DFT results

Hf2RuB2 [P4/mbm, no. 127] | r2SCAN | wavelength of the dip in R(λ): 460 nm | reflectance at the local minimum of the reflection spectrum: 48 %
BaZnGe [P-6m2, no. 187] | r2SCAN | wavelength of the dip in R(λ): 530 nm | reflectance at the local minimum of the reflection spectrum: 31 %
K2CdSnBr6 [R3, no. 146] | r2SCAN+rVV10 | m* of holes parallel to the (001) plane: 1.0 m₀ | hole effective mass along c: 0.87 m₀
AuGaGe [F-43m] | r2SCAN | ⟨q_Bader⟩(Au): -0.93 e | ⟨q_Bader⟩(Ga): 0.61 e | ⟨q_Bader⟩(Ge): 0.32 e
KMnThSe4 [P21/m] | r2SCAN+rVV10 | magnetization M: 0.00 Bohr magnetons per atom
Na5UTe5 [C2/m, no. 12] | r2SCAN+rVV10 shifted to the HSE06 gap | zero-frequency electronic refractive index: 2.68 | optical dielectric constant: 7.18 | n at 589 nm: 2.51 | long-wavelength birefringence: 0.120 | Δn at 589 nm: 0.424 | direct absorption onset at α = 1 μm⁻¹: 1.14 eV
HfW2O8 (hafnium tungstate) [P-3m1, no. 164] | r2SCAN+rVV10 | zz component of the Hf electric-field-gradient tensor in its principal axis system: 4.91 ×10²¹ V/m² | electric field gradient asymmetry η at the hafnium nucleus: 0.00 | magnitude of CQ(Hf): 400 MHz | frequency of the uppermost Hf NQR line: 85.7 MHz | zz component of the W electric-field-gradient tensor in its principal axis system: 4.46 ×10²¹ V/m² | electric field gradient asymmetry η at the tungsten nucleus: 0.00
Zr6NiSe2 [P-62m, no. 189] | r2SCAN | D(EF): 0.49 per eV per atom
KFe3Cl12 [R3c, no. 161] | r2SCAN+U+rVV10 | enthalpy of formation: -0.92 eV/atom
Y5SiS4 [I4/m] | r2SCAN | elastic constant C16: 24.7 GPa
Sc4Ni2PtZn [R-3m, no. 166] | r2SCAN | unscreened plasma energy of the conduction electrons: 3.60 eV | lowest volume plasmon energy Ep: 13.34 eV | LSPR quality factor −ε′/ε″ (λ = 633 nm): 0.13 | solar-weighted absorptance of an optically thick sample: 42 % | fraction of daylight transmitted by a 10-nm-thick film: 42 % | energy width ΔE of the hyperbolic window: 0.00 eV
La3P2 [P-3m1, no. 164] | r2SCAN+rVV10 | average imaginary part of the interband relative permittivity (800–2500 nm): 21
GeSeS [P21/c] | r2SCAN+rVV10 | elastic constant C44: 21.6 GPa | elastic constant C55: 5.1 GPa | elastic constant C66: 11.4 GPa | elastic constant C15: 3.8 GPa | elastic constant C25: -4.0 GPa | elastic constant C35: -5.9 GPa
RbNaHgCl4 [P21/m] | r2SCAN+rVV10 | volume per atom: 28.7 Å^3/atom
CaAu3Ge [P4/nmm, no. 129] | r2SCAN | energy width ΔE of the hyperbolic window: 0.00 eV | average imaginary part of the interband relative permittivity (800–2500 nm): 35
Pd2AuSn4 [R-3m] | r2SCAN | CIELAB lightness L*: 85 | CIE a*: -4 | b* coordinate in CIELAB colour space: -3 | C* (CIELAB color): 5
CaZrBi [I4/mmm, no. 139] | r2SCAN+rVV10 | D(EF): 0.76 per eV per atom
Ti6CrCo5 [Cmmm] | r2SCAN | elastic constant C11: 273 GPa | elastic constant C12: 112 GPa | elastic constant C13: 94.3 GPa | elastic constant C22: 276 GPa | elastic constant C23: 94.3 GPa | elastic constant C33: 297 GPa
LaAu4Zn2 [I4/mmm, no. 139] | r2SCAN | enthalpy of formation: -0.57 eV/atom
CaAu2Al2 [I4/mmm, no. 139] | r2SCAN | wavelength of the dip in R(λ): 530 nm | reflectance at the local minimum of the reflection spectrum: 56 %
SrRh2SnSb [P4/nmm, no. 129] | r2SCAN | imaginary part of the interband dielectric function at 0.5 eV: 41 | imaginary part of the interband dielectric function at 0.75 eV: 41 | imaginary part of the interband dielectric function at 1 eV: 39 | imaginary part of the interband dielectric function at 1.25 eV: 27 | imaginary part of the interband dielectric function at 1.5 eV: 21 | imaginary part of the interband dielectric function at 2 eV: 11
Ba3AlGe3 [Imm2, no. 44] | r2SCAN | bulk resistivity times mean free path along the axis where the product is largest: 287 ×10⁻¹⁶ Ω m²
Zr2Fe2Co15 [R-3m, no. 166] | r2SCAN | Zr-4d N(EF) per eV per Zr atom: 0.76 | Fe-3d N(EF) per eV per Fe atom: 0.49 | Co-3d N(EF) per eV per Co atom: 0.68
Ti5Co [P63/mmc] | r2SCAN | imaginary part of the interband dielectric function at 0.5 eV: 77 | imaginary part of the interband dielectric function at 0.75 eV: 68 | imaginary part of the interband dielectric function at 1 eV: 58 | imaginary part of the interband dielectric function at 1.25 eV: 41 | imaginary part of the interband dielectric function at 1.5 eV: 34 | imaginary part of the interband dielectric function at 2 eV: 20